With rev-vdW-DF2, we obtain for the reaction Al(CH3CH(CH2)CH3)(N(CH3)2)* → Al(CH3CH(CH2)CH3)* + N(CH3)2* on Al/Sc-terminated Al3Sc(111) (remark: this method puts whole depositions too far uphill) a reaction energy for separately adsorbed reactants and products of 0.38 eV.
With LAK ΔSCF on r2SCAN geometries, we obtain for a Zn atom (neighbours O at 1.92, 1.97, 1.97 and 2.22 Å; nearest metal Zn at 2.59 Å; 3.13 Å from the defect) at interstitial H (charge +1; as a hydroxyl; nearest metals Zn at 2.5 Å, Zn at 2.5 Å, In at 2.7 Å, In at 2.9 Å and Zn at 3.1 Å) in amorphous indium-zinc oxide (1:2 In:Zn) (remark: not checked against measurements; a learned potential made the glass; includes a lasting rearrangement of the glass; without the cell's charged background, about 0.2 eV higher per unit of positive charge) a Zn 2p core-level shift (CLS) from the mean Zn binding energy in the pristine film of 0.54 eV.
Calculations on Nb at the Σ7 (321)/[1̄11] symmetric tilt GB in bcc Mo (0.93 nm² per solute atom) with r²SCAN (remark: not checked against measurements) yield an E(solute at its most stable site on either fracture surface) − E(solute on a substitutional site in bulk Mo) of -0.14 eV.
Calculations on Zn on the Ti site (Zn_Ti) in rutile titanium dioxide (net charge 0 e) with r²SCAN yield an O Bader charge (one atom, 3.5 Å from the defect center) of -1.18 e, an average partial charge from Bader analysis of 2 titanium atoms 3.5 Å away from the defect center of 2.34 e, a Ti Bader charge (one atom, 3.6 Å from the defect center) of 2.33 e, an O Bader charge (one atom, 3.6 Å from the defect center) of -1.17 e, a Ti Bader charge (one atom, 3.9 Å from the defect center) of 2.29 e and an O Bader charge (one atom, 4.3 Å from the defect center) of -0.69 e.
With optB88-vdW//rev-vdW-DF2, we obtain for O-precovered Ir(111) (5.8 O per nm²) with adsorbed CO (supercell area of 1.03 nm²) (remark: the same calculation in rev-vdW-DF2 missed its lab check on clean surfaces) an adsorption energy ΔE_ads (exothermic negative) of -2.07 eV and an adsorption energy relative to that on the clean surface (positive = destabilized) of 0.06 eV.
With transition-state theory on ωB97M-V//PBE0-D3(BJ), we obtain for the gas-phase reaction SiMe3(OEt) + NH3 → SiMe2(NH2)(OEt) + CH4 (remark: not checked against measurements; the barrier from the reactants' complex may be much higher) a log10 of the effective first-order rate constant in s⁻¹ for 100 Pa of coreactant at 200 °C of -19.5, a log10 of the effective first-order rate constant in s⁻¹ for 100 Pa of coreactant at 300 °C of -15.7 and a log10 of the effective first-order rate constant in s⁻¹ for 100 Pa of coreactant at 400 °C of -13.0.
Calculations on an extra Cu atom in amorphous MgSiO3 (charge -1, mean over cells' lowest sites) with r²SCAN (remark: this method missed its lab check; a learned potential made the glass) yield a shortest interatomic distance from Cu of 2.26 Å.
Calculations on the gas-phase dissociation MoCp(OMe)2 → Mo(OMe)2 + Cp with r2SCAN-D4//ωB97X-D3(BJ) (remark: not checked against measurements; a ground state's spin is unsure) yield a bond dissociation energy (BDE) at 0 K of 3.81 eV.
With r2SCAN-D4//ωB97X-D3(BJ), we obtain for the gas-phase ion-pair formation e⁻ + Hf(NMe2)3(OH) → Hf(NMe2)3⁺ + OH⁻ + e⁻ (remark: not checked against measurements) a thermochemical threshold at 0 K of 9.26 eV.
With r2SCAN+rVV10, we obtain for a loss peak (mostly the O-H stretch of hydrogen-bonded OH bonded to Si; the lower in wavenumber of 2 such) in the infrared difference spectrum (after less before, reacting groups only, field normal to the surface, 20 cm-1 line width) of the step Hf-O-H* + HfCl4 → Hf-O-HfCl3* + HCl (earlier: HfCl4 binds at O-H and loses Cl as HCl, then H2O replaces the grafted group's Cl with OH, releasing HCl (three times)) on α-cristobalite SiO2(101) with 4.9 single silanols per nm² (1.6 nm² cell) (remark: such values missed their lab check in r2SCAN+rVV10; the product may have lower forms) a vibrational frequency in the harmonic approximation of 3331 1/cm.
Calculations on an In atom (with a share of the trapped electrons; neighbours O at 2.21, 2.25, 2.30, 2.39 and 2.42 Å; nearest metal In at 2.87 Å; 2.76 Å from the defect) at interstitial H (charge -1; as a hydroxyl; nearest metals Ga at 2.3 Å, Zn at 2.6 Å, In at 2.8 Å, In at 2.8 Å and Zn at 2.9 Å) in amorphous InGaZnO4 of low density (5.53 g/cm³) with LAK ΔSCF on r2SCAN geometries (remark: not checked against measurements; a learned potential made the glass; it may ionize in a larger cell; metals trap two of the electrons, and in HSE06 such forms are almost never as stable as charge +1; includes a lasting rearrangement of the glass; without the cell's charged background, about 0.2 eV higher per unit of positive charge) yield an In 3d core-level shift (CLS) from the mean In binding energy in the pristine film of -0.66 eV.
Calculations on the isolated neutral Tc–Tl diatomic system (lowest unrestricted SCF solution located) with scalar-relativistic r2SCAN yield a number of excess majority-spin electrons at a distance of 0.9 Å of 0.00, a number of excess majority-spin electrons at a distance of 1 Å of 0.00, a number of excess majority-spin electrons at a distance of 1.1 Å of 2, a number of excess majority-spin electrons at a distance of 1.2 Å of 0.00, a number of excess majority-spin electrons at a distance of 1.3 Å of 0.00 and a number of excess majority-spin electrons at a distance of 1.4 Å of 0.00.
With r2SCAN+rVV10, we obtain for a shorted capacitor of wurtzite AlN (0001) between WSi2(110) electrodes (8 cation planes thick, tetragonal WSi2 strained to fit the film, abrupt single-domain model, planes counted from the interface that the polarization points away from) (remark: not checked against measurements; an electrode reconstructed) a N(EF) in cation plane 1 of 0.0066 per eV per cation, a N(EF) in cation plane 2 of 0.00049 per eV per cation, a N(EF) in cation plane 3 of 5e-05 per eV per cation, a N(EF) in cation plane 4 of 1e-05 per eV per cation, a N(EF) in cation plane 5 of 3.3e-05 per eV per cation and a N(EF) in cation plane 6 of 0.00044 per eV per cation.
Calculations on gaseous HfCl3(dmp) (name: trichloro(3-dimethylaminopropyl)hafnium) with ωB97X-D3(BJ) yield a θ(C–Hf–N) of 75 °, a smallest Cl–Hf–Cl bond angle of 99 °, a maximum bond angle θ(Cl-Hf-Cl) of 119 °, a narrowest Cl–Hf–N angle of 85 ° and a widest angle at hafnium between Hf–Cl and Hf–N bonds of 165 °.
With r2SCAN with semicore states, we obtain for an O atom (bonded to 4 In at 2.05 to 2.29 Å) in amorphous In2O3 (defect-free, quenched sample 3) (remark: such values missed their lab check; a learned potential made the glass) a NQCC C_Q for ¹⁷O of -1.88 MHz.
With rev-vdW-DF2, we obtain for the reaction Mo(N(CH3)2)2(NH2)* → Mo(N(CH3)2)(NH2)* + N(CH3)2* on Mo/N-terminated β-Mo2N(001) a r(Mo···N) of the scissile bond in the transition structure of 2.74 Å, an imaginary frequency of the transition state (magnitude, rigid slab) of 40 1/cm, a transition-state net Bader charge of the adsorbate of -0.79 e and a ZPE correction to the forward barrier of -0.04 eV.
Calculations on the gas-phase ion-pair formation e⁻ + Ga(EtCp)Me → Ga(EtCp)⁺ + CH3⁻ + e⁻ with r2SCAN-D4//ωB97X-D3(BJ) (remark: not checked against measurements) yield a thermochemical threshold at 0 K of 8.25 eV.
With PBEsol on HSE06 geometries, we obtain for an O vacancy (charge +2; 3.1 Å into the amorphous Al2O3 from the interface; nearest its centre are O at 1.2 Å, Al at 1.7 Å and Al at 1.9 Å) in a stack of amorphous ZrO₂ film on amorphous Al₂O₃ (remark: atoms' shifts narrowly missed their lab check; one small model of the interface; includes a wider rearrangement of the stack; atoms move off their sites; the defect has rebonded away from its first site) an O 1s ΔBE due to the defect (initial state, single atom, r = 1.2 Å from the defect centre) of 1.15 eV, an Al 2p ΔBE due to the defect (initial state, single atom, r = 1.7 Å from the defect centre) of 1.08 eV, an Al 2p ΔBE due to the defect (initial state, single atom, r = 1.9 Å from the defect centre) of 0.38 eV, a defect-induced initial-state O 1s binding-energy shift for one atom 2.4 Å from the defect center (lower-valued of 2 site types at that distance) of 0.85 eV, an initial-state ΔBE(O 1s) due to the defect (single atom, higher ΔBE of 2 site types 2.4 Å from defect center) of 0.91 eV and an O 1s ΔBE due to the defect (initial state, single atom, r = 2.5 Å from the defect centre) of 0.52 eV.
With r²SCAN, we obtain for Mn on Hf's site in monoclinic HfO2 [P21/c] a number of unpaired electrons per defect of charge +1 of 2, a number of unpaired electrons per defect of charge 0 of 3, a number of unpaired electrons per defect of charge -1 of 4, a number of unpaired electrons per defect of charge -2 of 5, a μ_Mn in the PAW sphere at defect charge state q = +1 of 2.94 μB and a μ_Mn in the PAW sphere at defect charge state q = 0 of 2.94 μB.
Calculations on the gas-phase dissociation Sb(OEt)2 → Sb(OEt) + OEt with B2GP-PLYP-D3(BJ)//ωB97X-D3(BJ) (remark: not checked against measurements; a structure keeps a stray imaginary mode) yield a bond dissociation energy (BDE) at 0 K of 2.86 eV.
With ωB97M-V//ωB97X-D3(BJ), we obtain for gaseous Ir(CH3O)Cl2 (remark: a ground state's spin is unsure; strong spin-orbit coupling is left out) a triplet energy relative to the singlet state of 13.3 kJ/mol.
With harmonic transition-state theory on RPBE//rev-vdW-DF2, we obtain for the reaction Co(cyclo[CCHCHCHCH])(Cp)* → Co(Cp)* + cyclo[CCHCHCHCH]* on Co/Si-terminated CoSi(100) a log10(k1/s⁻¹), forward step, T = 200 °C of 8.5, a log10(k1/s⁻¹), forward step, T = 300 °C of 9.3, a log10(k1/s⁻¹), forward step, T = 400 °C of 9.9 and a common logarithm of the rate constant of the back reaction in s⁻¹ per site, at 300 °C and unit coverages of 2.7.
Calculations on the isolated neutral P–K diatomic system (lowest electronic state found, head-on collision, vs. center-of-mass energy) with scalar-relativistic Hartree-Fock (remark: not checked against measurements) yield a r_min at 1 eV of 2.351 Å, a r_min at 3 eV of 2.081 Å, a r_min at 10 eV of 1.597 Å, a r_min at 30 eV of 1.264 Å, a r_min at 100 eV of 0.969 Å and a r_min at 300 eV of 0.683 Å.
With HSE06 on r2SCAN geometries, we obtain for an In atom (neighbours O at 2.06, 2.09, 2.11, 2.13 and 2.17 Å; nearest metal Ga at 2.86 Å; 4.71 Å from the defect) at an O vacancy holding one H (charge 0; as H on metal; the missing O was bonded to 1 In and 3 Zn; nearest metals Zn at 1.9 Å, Zn at 2.2 Å, In at 2.2 Å, Zn at 2.4 Å and Zn at 3.2 Å) in amorphous phase of In-Ga-Zn-O with 2:1:3 cation stoichiometry (remark: a learned potential made the glass; it may ionize in a larger cell; this form is never the stable one in HSE06) a site-projected s spin magnetisation (PAW sphere) of 0.004 electrons, a p spin population ρp inside the atom's PAW sphere of 0.003 electrons and an on-site d spin population (PAW sphere) of 0.001 electrons.
Calculations on In on the Sc site (In_Sc) in Al₇N₈Sc [Cm, no. 8] (ordered structure, atoms exchanged with the bulk elements) with r2SCAN with HSE06 band edges (remark: not checked against measurements) yield a formation energy with the Fermi level at midgap of 3.56 eV and an energetically most favorable charge state, Fermi level halfway between VBM and CBM of 0.00 e.
With RPBE, we obtain for a regular Si-O bond near the interface of HfO2/SiO2 on Si0.75Ge0.25(001) strained to Si (0.5 Å into the amorphous SiO2 from interface 1, the upper (001) face of Si0.75Ge0.25 against SiO2, total charge 0, reaction: Si-O + NH3 → Si-NH2 + H-O) (remark: one path at one site in one model; the products have a lower arrangement; not checked against measurements) an activation energy of the reverse reaction of 0.23 eV and an energy of the final state relative to the initial state of 3.12 eV.
Calculations on an ordered monolayer of the thiol C4H10S (R-SH → RS* + ½ H2, R = butyl) on clean copper (100) surface with BEEF-vdW on rev-vdW-DF2 geometries (remark: this kind of calculation missed its lab check; without the metal adatoms that real thiolates bind) yield an optimal packing density among 3.94, 4.51 and 5.26 (lowest energy per molecule) of 3.94 molecules/nm².
With r2SCAN+rVV10, we obtain for the reaction Mo(CO)6 → Mo(CO)5* + CO* at a full inhibitor layer of 1,2,4-triazole (bound by triazole → C2H3N3*; 2.7 per nm²) on pristine W(110) (surface cell area 1.48 nm²) (remark: an unconfirmed saddle) a qB(reacting W, TS) from Bader charge analysis of 0.41 e, a qB(reacting Mo, TS) from Bader charge analysis of 1.41 e and a qB(reacting C, TS) from Bader charge analysis of 0.11 e.
With scalar-relativistic LDA, we obtain for the isolated neutral Cr–Pt diatomic system (CM-frame energies, classical scattering off the repulsive wall of the lowest electronic state found) (remark: not checked against measurements) a transport cross-section σtr at E = 100 eV of 4.08 Å², a transport cross-section σtr at E = 300 eV of 2.69 Å², a transport cross-section σtr at E = 1000 eV of 1.56 Å² and a transport cross-section σtr at E = 3000 eV of 0.858 Å².
With CCSD(T)//ωB97X-D3(BJ), we obtain for gaseous CrBr4 (name: chromium tetrabromide) (remark: not checked against measurements; a large triples correction; a ground state's spin is unsure; spin-contaminated) an AIE of 9.48 eV.
Calculations on solid C8H20Sb2 (SMILES C[CH2][Sb]([CH2]C)[Sb]([CH2]C)[CH2]C) (molecular solid, space group: P1̄, formula units per primitive cell: 2) with rev-vdW-DF2 (remark: the crystal's bond lengths may be wrong, to judge by measurements) yield a mean Sb-Sb bond length of 3.035 Å, an average length of the Sb–C bonds of 2.214 Å, a shortest intermolecular Sb···Sb distance of 3.16 Å, a minimum intermolecular Sb–C distance of 3.77 Å and a minimum intermolecular Sb–H distance of 3.23 Å.
With r2SCAN+rVV10//rev-vdW-DF2, we obtain for CH₃CH(CH₃)CH(CH₃)CH₃ on Ru/Si-terminated RuSi(110) (CsCl prototype) (remark: the same calculation in rev-vdW-DF2 missed its lab check) an adsorption energy ΔE_ads (exothermic negative) of -0.71 eV and a formation energy relative to CH₄(g) and H₂(g) of 2.88 eV.